Computed values

Crystal	Space group	System	Method	Result
LaScPt2Zn	I-4m2, tetragonal	(001) in-plane biaxial strain of +1.5%	DFT-HSE06	density of states within about 0.2 eV of the Fermi energy 0.538 states/eV per atom; strain-induced change in total energy 3.940 meV/atom; average in-plane stress (tensile positive) 1.859 GPa
Cu2ZnI3Cl	Cm	-	GFN1-xTB (tight binding)	V/N 30.5 A^3/atom
BSiPN4	R3, rhombohedral	-	DFT-HSE06	lattice constant a 4.572 Å; c-axis length 13.55 Å; mass density 2.557 g cm⁻³; average distance from each atom to its closest neighbor 1.492 Å
Mg2CdO3	P-3m1	+1.6% biaxial strain in the (10-10) plane	revM11	calculated minimum vertical band gap 9.431 eV
RhPdZnGa	P4mm, tetragonal	-	DFT-r2SCAN	lattice constant a 3.040 Å; c-axis length 5.952 Å; mass density 10.40 g cm⁻³; average distance from each atom to its closest neighbor 2.594 Å
RbCdBiI6	P312, trigonal	at 6 GPa	DFT-r2SCAN	lowest zone-centre optic mode frequency (negative when imaginary) -36.68 1/cm; one-third of the trace of the high-frequency dielectric tensor 5.156; mean long-wavelength refractive index 2.271; birefringence (n_e − n_o) -0.090
LaNi2In	R-3m	-	DFT-PBEsol	enthalpy of formation -0.36 eV atom⁻¹
HfWS2Se2	C2/m, monoclinic	-	r2SCAN+rVV10	density of states within about 0.2 eV of the Fermi energy 0.537 states/eV per atom